Calculated properties

PBEsol ΔSCF on r2SCAN+rVV10 geometries gives a surface Al atom (bonded to 6 O; 3.1 Å below the surface's top heavy atom; one of 10 alike) of hydroxylated α-Al2O3(1-102) (4.1 terminal OH/nm², 4.1 bridging OH/nm²) (remark: its calibration, in a metal, may not carry over) an Al 2p3/2 binding energy (referenced to the vacuum level, calibrated to one measured line) of 78.71 eV.
PBE0-D3(BJ)/SMD//B3LYP-D4 with no outer waters predicts that the aqueous conversion of [MoO2(C3H2O4)(OH)(H2O)]⁻ (distorted octahedral, singlet, ligand bound by 2 carboxyl O) to [MoO3(C3H3O4)]⁻ (tetrahedral, singlet, ligand bound by 1 carboxyl O, protonated at carboxyl O) (balanced by liquid water; ligand, in any protonation state: malonate) (remark: not checked against measurements) has a standard Gibbs free energy change at 25 °C of -4.5 kJ/mol.
B3LYP-D4/C-PCM predicts that the sixth transition state in the aqueous cleavage of the Si-O bond of SiF3-OSiH3 (a cluster model of SiO2) by water (helped by F⁻) (3 further explicit waters, etchant at 1 mol/L, associative path; at this point: Si-O breaks) has a Si(central)–O(leaving) bond length of 2.559 Å and an absolute value of the imaginary frequency of 32 cm-1.
rev-vdW-DF2 predicts that the reaction Ta(N(CH3)2)2* → Ta(CH3NCH2)(N(CH3)2)* + H* on N-terminated ε-TaN(10-11) (remark: the barrier may be too low, as DFT didn't follow the whole path) has a breaking C-H bond distance at the TS of 1.53 Å, an absolute value of the transition-state imaginary frequency, frozen slab of 800 cm-1, a net QTAIM charge on the adsorbate in the transition state of -0.32 e and a ZPE correction to E_a,fwd of -0.12 eV.
HSE06 predicts that SrAu2 (Imma) (r2SCAN-relaxed structure, a < b < c) has a ballistic conductance per unit area across the (001) plane of 0.406 ×10¹⁵ S/m², a ballistic conductance per unit area across the (100) plane of 0.428 ×10¹⁵ S/m², a ballistic conductance per unit area across the (010) plane of 0.306 ×10¹⁵ S/m², a ballistic conductance per unit area across the (110) plane of 0.424 ×10¹⁵ S/m², a ballistic conductance per unit area across the (101) plane of 0.428 ×10¹⁵ S/m² and a ballistic conductance per unit area across the (011) plane of 0.366 ×10¹⁵ S/m².
r2SCAN+rVV10 gives the reaction Si(nBu)(OH)3 → C4H11O3Si* + H* (by C-H scission; Si(nBu)(OH)3 = butyltrihydroxysilane) on bare W(110) slab (slab cell with a surface area of 1.13 nm²) (remark: crowded by its periodic images) a d_TS(C–H) of the bond cleaved in the reaction of 1.47 Å and a lower bound on the imaginary frequency of the transition state of 955 cm-1.
optB88-vdW//r2SCAN+rVV10 gives the reaction Hf(NMe2)4 → Hf(NMe2)3* + NMe2* (Hf(NMe2)4 = tetrakis(dimethylamido)hafnium) at a full inhibitor layer of butylamine (bound by BuNH2 → C4H10N* + ½ H2; 6.1 per nm²) on bare Cu(111) slab (slab cell with a surface area of 1.48 nm²) (remark: not checked against measurements; a surface atom is drawn up, over an unknown barrier; from a constrained structure, not a true saddle; its electronic state is in doubt) a transition-state energy relative to the separated reactants of 2.90 eV and an activation energy from the adsorbed state of 3.55 eV.
harmonic transition-state theory on RPBE//rev-vdW-DF2 predicts that BC* → B* + C* on the Rh(111) surface has a log₁₀ of the forward rate constant k_f (s⁻¹) at 200 °C of 3.8, a log₁₀ of the forward rate constant k_f (s⁻¹) at 300 °C of 5.4, a log₁₀ of the forward rate constant k_f (s⁻¹) at 400 °C of 6.6 and a 300 °C reverse rate constant per site at unit coverages, log10(k/s⁻¹) of 3.7.
HSE06 predicts that a Ge dangling bond (backed by three Ge) near the interface of GeO2 on Ge(001) (1.5 Å into the Ge from interface 2) (remark: one site in one model; one charge is only metastable; this method failed its lab check on Si and SiC) has an E − E_v of Ge for the vertical +1 → 0 transition of -0.25 eV, an E_rel (q: +1 → 0, after the vertical transition) of 0.25 eV and a mass-weighted distortion ΔQ (+1/0) of 4.0 amu^½ Å.
HSE06 predicts that N_O + H near the a-Al2O3/bixbyite-In2O3(001) interface (site in bixbyite In2O3, depth 2.5 Å, origin at interface 1) (remark: one site in one model; the passivant doesn't stay bonded at the defect; its depth differs with its charge; this method missed its lab check) has a (+4/+1) charge-transition level measured from the valence-band top of bixbyite In2O3 of 1.14 eV and a (+1/0) charge-transition level measured from the valence-band top of bixbyite In2O3 of 1.30 eV.
r²SCAN gives an In atom (with a share of the trapped electrons; neighbours O at 2.13, 2.21, 2.24, 2.26 and 2.33 Å; nearest metal In at 2.81 Å; 2.71 Å from the defect) at interstitial H (charge -1; as a hydroxyl; nearest metals Ga at 2.3 Å, In at 2.4 Å, Zn at 2.7 Å, In at 2.7 Å and Zn at 2.8 Å) in amorphous 2:1:2 indium-gallium-zinc oxide (remark: such values missed their lab check, which had only other elements; a learned potential made the glass; it may ionize in a larger cell; metals trap two of the electrons, and in HSE06 such forms are almost never as stable as charge +1) a ¹¹⁵In quadrupole coupling C_Q (eQV_zz/h) of -232 MHz and an asymmetry η_Q of the quadrupole coupling tensor of 0.86.
scalar-relativistic ωB97M-V predicts that an isolated pair of neutral Kr and Ru atoms (lowest electronic state found, relative to the separate atoms) (remark: not checked against measurements; the basis may hold a barely bound electron too tightly) has a pair interaction energy at an interatomic distance of 0.35 Å of 6523.5 eV.
HSE06 gives an O2 molecule at an interstitial site in amorphous InGaZnO with an In:Ga:Zn ratio of 4:1:1 (at a site next to a void, relaxing in charge state 0 to triplet O2 with one O not bonded to any metal and the other bonded to In at 2.48 Å, Fermi level at the CBM, relative to O2 gas) (remark: a learned potential made the glass; not checked against measurements, and a related check on crystals missed; without dispersion; one site in one model; includes a lasting rearrangement of the glass) an E_f (q = -1) of 0.96 eV and an E_f (q = -2) of 0.71 eV.
PBEsol + defect scattering theory gives off-center O on Al's site in Al3Ir (P63/mmc) (the 2b Al site) (remark: not checked against measurements; the lattice has imaginary phonons in one or more functionals) a Tr(Δρ_0)/(3c) (c → 0) of 68.9 μΩ cm per at.%.
DD-PBE0 on r2SCAN geometries predicts that an interstitial Mo atom in fluorinated silicate glass (SiOF) containing 7% F (E_F halfway between the valence and conduction band edges) (remark: not checked against measurements; the glass is a bond-switching model) has an energetically favored charge state of 1 e.
LAK with a full core hole on r2SCAN geometries predicts that an O atom (neighbours Zn at 1.98 Å (which has 4 O), Zn at 1.99 Å (4 O), Zn at 2.06 Å (3 O), In at 2.10 Å (5 O); 2.74 Å from the defect) at an O vacancy (charge 0; the missing O was bonded to 2 In and 2 Zn; nearest metals Zn at 1.6 Å, Zn at 1.8 Å, In at 1.9 Å, In at 2.8 Å and Zn at 2.9 Å) in amorphous ternary oxide containing indium and zinc in a mole ratio of 1 to 3 (remark: such values missed their lab check; a learned potential made the glass) has a ΔE_onset (O K-edge XAS, relative to the same atom without the defect) of -0.21 eV and an O K-edge XAS centroid shift vs. the same atom in the defect-free structure of -0.06 eV.
RPBE gives gallium(III) nitride (P63mc) (wurtzite-type, uniaxial deformation normal to (0001) without Poisson relaxation) a tensile Cauchy stress σ at a strain of 1.2% of 3.95 GPa, a tensile Cauchy stress σ at a strain of 3% of 9.54 GPa, a tensile Cauchy stress σ at a strain of 6% of 17.5 GPa, a tensile Cauchy stress σ at a strain of 9% of 23.2 GPa, a tensile Cauchy stress σ at a strain of 12% of 25.4 GPa and a tensile Cauchy stress σ at a strain of 13.5% of 25.0 GPa.
harmonic transition-state theory on rev-vdW-DF2 predicts that the reaction MoOCl4* + Zn* → MoOCl3* + ZnCl* on the Mo(110) surface (remark: this method missed its lab check on barriers; only an estimate, as no saddle converged) has a common logarithm of the rate constant of the forward reaction in s⁻¹ per site, at 200 °C and unit coverages of 11.1, a common logarithm of the rate constant of the forward reaction in s⁻¹ per site, at 300 °C and unit coverages of 11.3, a common logarithm of the rate constant of the forward reaction in s⁻¹ per site, at 400 °C and unit coverages of 11.4 and a 300 °C reverse rate constant per site at unit coverages, log10(k/s⁻¹) of 7.4.
rev-vdW-DF2 on r2SCAN+rVV10 geometries predicts that one N2 molecule in Si30C10O55H30 supercell representing OSG (SiCOH) with 1 terminal methyl per 3 Si (remark: not checked against measurements; the glass is a bond-switching model; in some cells what the saddle joins is unconfirmed, or the top is approximate, as no saddle converged, or the barrier is only a lower bound for its path) has a median permeation activation energy E_P (5 cells, maximum along the most favorable pathway through the glass, measured from the free gas) of 0.49 eV.
HSE06 predicts that an arsenic antisite on the indium site (AsIn) in CuAu-I ordered In0.5Ga0.5As (P-4m2) (chemically ordered alloy, most stable configuration at every charge state) (remark: not checked against measurements) has a relaxation volume ΔV_rel of the +2 charge state, Fermi energy at the valence band edge of -2.4 Å^3, a trace of the relaxation volume tensor for q = +2, E_F at the CBM of 30.9 Å^3, a rate of change of the formation energy with equibiaxial tensile strain in (001), charge +2, Fermi level at the top of the valence band of -75 meV/% and a sensitivity of the formation energy to tensile strain along [100] of the tetragonal unit cell with transverse directions stress-free, charge state +2, E_F = VBM of -37 meV/%.
B3LYP-D4/C-PCM gives the reaction in which H2O2 oxidizes the Ge–Si bond of Ge(OSiH3)(SiH3)2-SiH3, a molecular model of SiGe underneath its native oxide, in water (3 extra explicit H2O, [etchant] = 1 M, multistep oxidation pathway) (remark: this method missed its lab check; ωB97M-V's barriers for Ge and SiGe are far above those from measured etch rates) a free-energy increase ΔG at 25 °C between the two states identified by ωB97M-V as setting the barrier of 97.4 kJ/mol.
transition-state theory on ωB97M(2)//PBE0-D3(BJ) predicts that the gas-phase reaction Ni(EtCp)2 + H2 → Ni(EtCp)H + EtCpH (remark: not checked against measurements; the saddle lies below the separated products; oxidative addition wasn't searched) has a log10 of the pseudo-first-order rate constant in s⁻¹ at 100 Pa of co-reactant and 200 °C of -16.1, a log10 of the pseudo-first-order rate constant in s⁻¹ at 100 Pa of co-reactant and 300 °C of -12.6 and a log10 of the pseudo-first-order rate constant in s⁻¹ at 100 Pa of co-reactant and 400 °C of -10.1.
r2SCAN+rVV10 on rescaled rev-vdW-DF2 geometries predicts that O in place of one Zr atom 4.6 Å below the Si-terminated ZrSi2(021) surface (axes c < a < b, O relaxes off the site) (remark: the same calculation in rev-vdW-DF2 missed its lab check on pure metals) has an O_Zr defect formation energy with chemical potentials from gas-phase H2O minus H2 for O and the elemental solid for Zr of 4.43 eV.
B3LYP-D4/C-PCM gives the first intermediate in the aqueous cleavage of the Al-O bond of Al(OH)2(H2O)-OAl(OH)2(H2O) (a cluster model of Al2O3) by oxalic acid (3 further explicit waters, etchant at 1 mol/L, a path on which the metal first binds the new group; at this point: with the bond whole and a new group other than water on the metal) an Al(central)–O(leaving) bond length of 1.861 Å.